Q: What does PBEsol give for Ir₃Ni(11-20) (space group No. 187) (8.1 Å film)?
A: The E_surf is 3.08 J/m^2.

Q: What does HSE06 give for the neutral Cl vacancy (V_Cl) in SrClBr (space group No. 129) (24-atom cell)?
A: The calculated largest energy gap near the Fermi level is 3.575 eV, the calculated HOMO-LUMO gap is 0.934 eV, the net spin magnetisation per cell is 1 Bohr magnetons and the highest spin magnetic moment among all atomic sites is 0.024 Bohr magnetons.

Q: What does r²SCAN give for a neutral Cu-on-Co antisite (Cu_Co) (next to 2 Ag, 4 Co and 6 Cu) in Co₃Ag₂Cu₃ (space group No. 8) (24-atom cell)?
A: The DOS near E_F (about ±0.4 eV) is 0.505 states/eV per atom, the degree of spin polarisation around E_F is -47.02 %, the net spin magnetisation per cell is 15.05 Bohr magnetons and the highest spin magnetic moment among all atomic sites is 2.006 Bohr magnetons.

Task: estimate the PBEsol result for MgNiO₃ (space group No. 148).
Answer: bulk elastic modulus 180 GPa

Task: estimate the HISS result for SrMn₂F₆(10-11) (space group No. 162) (14.0 Å film) (remark: doubtful: the result may have an error that comes from the set-up or the analysis).
Answer: highest spin magnetic moment among all atomic sites 4.486 Bohr magnetons

Q: What does HSE06 give for Nb-site Sr (Sr_Nb) in A15 Nb₃Sn (1 in 24)?
A: The DOS near E_F (about ±0.4 eV) is 0.730 states/eV per atom.

Q: What does HSE12 give for Cs₅AuBr₄(100) (space group No. 139) (10.2 Å film)?
A: The calculated minimum direct energy gap is 3.507 eV.

Task: estimate the PBEsol result for Ti₅MnRh₄(101) (space group No. 123) (8.7 Å film).
Answer: magnetization M 0.05 μB per atom